amorphous oxide of Ga and Zn in the atomic ratio 2:1, Ga atom (bonded to 4 O; 2.45 Å from the defect) at an O vacancy (charge +2; the missing O was bonded to 2 Ga and 2 Zn; nearest metals Ga at 2.2 Å, Zn at 2.4 Å, Ga at 2.4 Å, Zn at 2.7 Å and Zn at 2.8 Å)
functional: LAK on r2SCAN geometries
remark: such values missed their lab check; a learned potential made the glass; the sign means little, as η is near 1
quadrupole coupling C_Q of ⁷¹Ga: -36.0 MHz